Calculated properties

compound & symmetry & system & method & remark & calculated band gap [eV] \\
\hline
tetragonal Nb$_4$N$_5$ & #87 & - & HSE & - & 0.00 \\
GaAl7N4As4 & R3m & on the lattice of GaAl7N4P4 & r2SCAN+D3(BJ)-ATM & - & 0.00 \\
tetragonal Sr$_2$HfSe$_4$ & #139 & in the unit cell of Ba$_2$HfSe$_4$ & r²SCAN & - & 0.79 \\
NaAu2PSe4 & I222 & at 1.5 GPa & HISS & - & 2.05 \\
tetragonal CaIr$_2$SiGe & #107 & -1% equibiaxial strain in (100) & WC & - & 0.00 \\
tetragonal Ca$_2$Ag & #139 & - & r²SCAN & - & 0.00 \\
rhombohedral Mg$_6$CdO$_7$ & #166 & - & HSE & - & 4.09 \\
tetragonal Fr$_2$MoOI$_5$ & #107 & - & GGA-PBEsol & not the ground state & 0.29 \\
InAlBAs3 & Pmn21 & on the lattice of InAlBP3 & optPBE-vdW & - & 0.21 \\
orthorhombic Be$_2$ZnSSe$_2$ & #36 & - & HSE & - & 4.15 \\
Pb4Cd2SeS3Te2 & Cm & - & HSE & - & 0.90 \\
monoclinic MgCuInS$_3$ & #8 & - & HISS & - & 2.30 \\